Simulation summary

compound & case & theory & remark & defect-induced O 1s BE shift in the initial-state approximation (one atom, 3.0 Å from the defect center) [eV] & change in O 1s binding energy on introducing the defect (initial-state model, single atom, lower in value of 2 kinds of site 3.1 Å from the defect centre) [eV] & initial-state contribution to the defect-induced O 1s binding-energy shift ΔE$_{B}$, averaged over 2 atoms 3.1 Å from the defect center (algebraically higher of 2 distinct shifts at that distance) [eV] & defect-induced In 3d BE shift in the initial-state approximation (one atom, 3.3 Å from the defect center) [eV] & change in O 1s binding energy on introducing the defect (initial-state model, single atom, lower in value of 2 kinds of site 3.3 Å from the defect centre) [eV] & defect-induced O 1s core-level binding energy shift (initial-state approximation, single atom at 3.3 Å from the defect centre, higher-valued of 2 groups there) [eV] \\
\hline
amorphous HfO$_{2}$ film on amorphous InGaZnO$_{4}$ & O vacancy (charge +2; 6.3 Å into the amorphous InGaZnO4 from the interface; nearest its centre are O at 2.6 Å, Ga at 2.6 Å and O at 2.7 Å) in a stack & PBEsol on HSE06 geometries & atoms' shifts narrowly missed their lab check; one small model of the interface; includes a wider rearrangement of the stack; atoms move off their sites & 0.70 & 0.17 & 0.62 & 0.51 & -0.13 & 0.07 \\